Computed values

We ran PBE0-D3(BJ)/SMD//B3LYP-D4 on the aqueous cleavage of the Si-Ge bond of SiH2-Ge on an edge of a ten-atom cage cut from silicon and capped with H, as on a (100) face, with Si elsewhere (a cluster model of SiGe) by HF (3 added explicit waters, c(etchant) = 1 mol/L, along the associative path) (remark: this method missed its lab check; rough, as its top isn't a saddle; ωB97M-V's barriers for Ge and SiGe are far above those from measured etch rates) and found that its ΔG‡(25 °C, largest rise from reactants or any earlier minimum) is 102.6 kJ mol⁻¹ and its decadic logarithm of the Eyring–Polanyi rate per bond in s⁻¹ at 25 °C with etchant at 1 mol dm⁻³ is -5.2.

When the reaction Si-O + H2S → Si-SH + H-O of one molecule with one Si-O bond in amorphous phosphosilicate with a 1:8 phosphorus-to-silicon atom ratio (represented by Si32P4O74) (average of 3 typical bonds) is calculated with PBE0-D3(BJ) on r2SCAN+rVV10 geometries (remark: the same calculation in r2SCAN+rVV10 missed its lab check on reaction energies; the glass is a bond-switching model), the net reaction energy E_rxn (reference: molecule in vacuum and empty glass matrix, negative values favorable) is 1.25 eV.